According to r2SCAN+rVV10 with HSE06 band edges, P6422 TaSi2(0001) on P63/mmc WS2(0001) (remark: this method failed a lab check: a barrier's change between two metals on one substrate) has an electron injection barrier of 0.49 eV and a hole injection barrier of 1.01 eV.
According to r2SCAN+rVV10 with HSE06 band edges, PtSb (10-11) on top of HfSe3 (001) (remark: this method failed a lab check: a barrier's change between two metals on one substrate) has an electron injection barrier of 0.38 eV and a hole injection barrier of 0.44 eV.
According to r2SCAN+rVV10 with HSE06 band edges, TiSi2 (010) (Cmcm) on top of tetragonal PbTiO3 (100) (remark: this method failed a lab check: a barrier's change between two metals on one substrate) has an electron injection barrier of 0.42 eV and a hole injection barrier of 2.44 eV.
According to r2SCAN with HSE06 band edges, IrO2 deposited on GaAs (001) (remark: this method failed a lab check: a barrier's change between two contacts on one III–V crystal; this method failed a lab check: a barrier's change between two nitrides or other such compounds on Si or Ge) has an electron injection barrier of 0.97 eV and a hole injection barrier of 0.25 eV.
At the r2SCAN+rVV10 with HSE06 band edges level, ZrSi2 (010) on top of Cu3VS4 (100) (remark: this method failed a lab check: a barrier's change between two metals on one substrate) shows an electron injection barrier of 0.59 eV and a hole injection barrier of 1.41 eV.
At the r2SCAN+rVV10 with HSE06 band edges level, Ca(111) on Al2O3(100) (β-gallia structure) shows an electron injection barrier of 1.22 eV.
At the r2SCAN+rVV10 with HSE06 band edges level, the Zn (0001)–1L GeSe interface (remark: this method failed a lab check: a barrier's change between two contacts, against spectra) shows an electron injection barrier of 0.764 eV and a hole injection barrier of 1.107 eV.
At the r2SCAN+rVV10 with HSE06 band edges level, Pt2Si3 (10-10) on top of cubic PbTiO3 (100) (remark: this method failed a lab check: a barrier's change between two metals on one substrate) shows an electron injection barrier of 1.02 eV and a hole injection barrier of 1.69 eV.
According to r2SCAN with HSE06 band edges, Ag3Sb on 6H-SiC(000-1) (remark: this method failed its lab check) has an electron injection barrier of 2.56 eV and a hole injection barrier of 0.35 eV.
According to r2SCAN with HSE06 band edges, Mo on CdS(0001) (remark: this method failed a lab check: a barrier's change between two contacts on one III–V crystal; this method failed a lab check: a barrier's change between two nitrides or other such compounds on Si or Ge) has an electron injection barrier of -0.06 eV and a hole injection barrier of 2.22 eV.
At the r2SCAN with HSE06 band edges level, Zr5Ge3 deposited on InGaP2 (110) (remark: this method failed its lab check) shows an electron injection barrier of 0.87 eV and a hole injection barrier of 0.86 eV.
At the r2SCAN+rVV10 with HSE06 band edges level, Cr(110) on LiF(001) (rock salt structure) shows an electron injection barrier of 5.87 eV.